Simulation summary

With LDA, we obtain for a (11-20) film of TaN (about 7 Å thick) a DOS within ~0.2 eV of EF of 0.531 states/eV per atom.

Calculations on a Cu₂NbTi(100) slab (#10) (4.8 Å thick film) with r²SCAN yield a DOS within ~0.2 eV of EF of 1.235 states/eV per atom.